Calculated properties

Within DFT-r2SCAN, F solute at the Σ9(221)[1-10] STGB in fcc Cu (most favorable segregation site, 1 solute per 0.77 nm²) is found to have a distance from the F solute to the nearest Cu atom of 2.03 angstrom, a Bader charge of the F solute of -0.76 e and a F solute Voronoi volume of 12.5 Å3.